Calculated properties

| crystal | case | functional | surface formation energy [J m-2] |
|---|---|---|---|
| tetragonal BaNi2As2 | (1 0 1) slab, film thickness 11.6 Å | SevenNet-0 (machine-learned potential) | 0.55 |